First-principles data

[DFT-PBE] Co3Au3Al2 (space group Fmmm): net magnetic moment = 0.33 μB/atom
[DFT-PBEsol] Pb2HfSnO6 (space group P4/mmm): formation energy = -2.05 eV/atom